First-principles data

* HgLi in R-3m, No. 166, neutral nitrogen in an interstitial position (Nᵢ), supercell of 32 atoms, under lithium-rich conditions: PBE+D3 (remark: doubtful: it includes the strain energy of another functional's geometry) defect formation energy 0.35 eV